DFT results

* AgGe2BO6 (C2/c): DFT-r2SCAN C11 114 GPa, C12 43.9 GPa, C13 62.1 GPa, C22 85.3 GPa, C23 73.2 GPa, C33 198 GPa
* PdV3S6 (P-1, no. 2): DFT-r2SCAN C44 35.0 GPa, C55 31.4 GPa, C66 46.3 GPa, C14 -5.3 GPa, C15 8.3 GPa, C16 -9.9 GPa
* rock-salt SrO (Fm-3m): DFT-r2SCAN C11 184 GPa, C12 48.9 GPa, C44 55.4 GPa [experimental value: C11 173 GPa (NaCl type, single crystal, 298 K), C12 46 GPa (298 K), C44 55.6 GPa (rocksalt)]
* CaPtSi2 (Cmcm, no. 63): DFT-r2SCAN C44 59.4 GPa, C55 42.7 GPa, C66 42.8 GPa
* Sr3GaSb3 (P21/c): r2SCAN+rVV10 C44 24.0 GPa, C55 26.4 GPa, C66 26.7 GPa, C15 -1.4 GPa, C25 5.0 GPa, C35 -6.6 GPa
* C26H32N2O8 (P-1, no. 2): r2SCAN+rVV10 C11 18.3 GPa, C12 9.5 GPa, C13 7.7 GPa, C22 18.5 GPa, C23 11.1 GPa, C33 22.8 GPa
* CoSb2S2O4F12 (P-1, no. 2): r2SCAN+U+rVV10 C45 0.9 GPa, C46 0.6 GPa, C56 -4.2 GPa
* Tm2Co3Si5 (C2/c, no. 15): DFT-r2SCAN C44 101 GPa, C55 86.6 GPa, C66 115 GPa, C15 10.7 GPa, C25 1.8 GPa, C35 3.2 GPa